Calculated properties

[derived from HSE06, and from the study of doping limits (r²SCAN, against HSE06's band edges)] Li6CdGe3Te2Se4S4 (#7): separation of the n-type and p-type Fermi-level pinning energies = 0.86 eV
[derived from HSE06, and from the study of doping limits (r²SCAN+rVV10, against HSE06's band edges)] 2H-WSe2: separation of the n-type and p-type Fermi-level pinning energies = 4.57 eV
[derived from HSE06, and from the study of doping limits (r²SCAN+rVV10, against HSE06's band edges)] LiSbO2 (#15): separation of the n-type and p-type Fermi-level pinning energies = 2.09 eV
[derived from HSE06, and from the study of doping limits (r²SCAN+rVV10, against HSE06's band edges)] GaAl3Sb4 (#215): separation of the n-type and p-type Fermi-level pinning energies = 2.07 eV
[derived from HSE06, and from the study of doping limits (r²SCAN, against HSE06's band edges)] Rb2Zn3Sn2S8 (C2): separation of the n-type and p-type Fermi-level pinning energies = 0.57 eV
[derived from HSE06, and from the study of doping limits (r²SCAN, against HSE06's band edges)] ZnSc4In2SnS12 (#4): separation of the n-type and p-type Fermi-level pinning energies = 0.57 eV
[derived from HSE06, and from the study of doping limits (r²SCAN+rVV10, against HSE06's band edges)] Rb2SbH (I4mm): separation of the n-type and p-type Fermi-level pinning energies = 0.92 eV
[derived from HSE06, and from the study of doping limits (r²SCAN+rVV10, against HSE06's band edges)] NaLiAl3SbTe4 (#6): separation of the n-type and p-type Fermi-level pinning energies = 1.13 eV